Computed values

crystal; space group; functional; surface energy [J m⁻²]
CuGeO₃ (213̄0); No. 189; r²SCAN+U+rVV10; 0.29
Ti₂TcFe (112̄3); No. 166; DFT-r2SCAN; 2.74
ZrCuH (102); No. 129; DFT-r2SCAN; 1.85
Ge₂SeS (112̄0); No. 160; r²SCAN+rVV10; 0.46